## ScB9N (No. 166), Al as a dilute alloying solute
DFT-r2SCAN results
remark: it replaces Sc; with a chemical potential of -3.3 eV for the replaced atom
solution enthalpy referenced to the pure solute element: 0.36 eV

## VCrB3 (No. 63), (001) slab, terminated by VCrB3 over VCrB3
DFT-r2SCAN results
magnetization integrated within the sphere around each topmost Cr atom: 2.37 μ_B

## aluminum nitride, Au hopping between interstitial positions, singly positive
DFT-r2SCAN results
migration energy barrier E_m parallel to the (0 0 1) plane: 1.15 eV
3D migration energy E_m (upper bound): 1.41 eV

## KFe(CO)3(CN)3 (No. 148)
r2SCAN+rVV10 results
energy per unit area required to peel a layer from the bulk: 10.2 meV/Å²
E_exf per atom: 14 meV atom⁻¹
monolayer E_vac − E_VBM: 6.68 eV
χ (monolayer): 1.69 eV

## Rb2WBr6 (No. 12), (110) slab, terminated by RbBr3 over W, from the bulk band edges
r2SCAN+U+rVV10 results
valence band maximum below the vacuum level: 6.05 eV

## CaSc2TiO6 (No. 146), Ti antisite on the Sc site (TiSc), 3a site at (0, 0, 0.22)
r2SCAN with HSE06 band edges results
remark: further charges may be stable
(1+/0) charge transition level above the VBM: 4.21 eV
(1+/0) charge transition level below the CBM: 1.00 eV

## TiO2 (I41/amd), Sn migration by the interstitial mechanism, anatase, charge +4
DFT-HSE06 results
remark: In r2SCAN a form with the displaced host atom further from the guest, or the host further rearranged, lies up to 0.2 eV below the lowest compact form
three-dimensional migration energy: 1.61 eV

## hexagonal boron nitride, Na hopping between interstitial positions, singly positive
CCSD(T) embedded in RPA+ results
remark: this method missed its lab check
energy barrier for diffusion within the (0 0 1) plane: 0.33 eV